| formula | space group | case | theory | remark | result |
|---|---|---|---|---|---|
| NbHf$_5$N$_6$ | R32 | hafnium-site vanadium (site 2 of 2), 1 out of 20 | DFT-PBEsol | - | substitution energy 2.03 eV |
| AlMnCr | I4mm | chromium-site niobium, 1 out of 9 | DFT-HSE06 | - | density of states within about 0.4 eV of the Fermi level 0.406 states/eV per atom |
| MgTi4N5 | Immm | (001) surface, 14.9 Å film | BEEF-vdW | - | density of states within about 0.2 eV of the Fermi level 0.438 states/eV per atom |
| Ga2PSb | P3m1 | (11-20) surface, 10.2 Å film | DFT-HSE06 | - | ionization energy 5.09 eV |
| KAuTe2 | P4/mbm | (100) surface, 8.0 Å film | WC | doubtful: it includes the strain energy of another functional's geometry | surface energy 0.14 J/m2 |
| Cd6ZnHg3Se2Te8 | Pm | - | PET-MAD-S 1.6 (machine-learned potential) | - | bulk modulus 41 GPa |
| Co2PtNi2Al5 | - | (101) film, about 8 Å thick (on the ordered crystal's own axes) | DFT-r2SCAN | - | net magnetic moment 0.18 μB/atom |
| Bi$_3$In$_8$P$_5$ | C2 | - | DFT-r2SCAN | - | formation energy -0.11 eV/atom |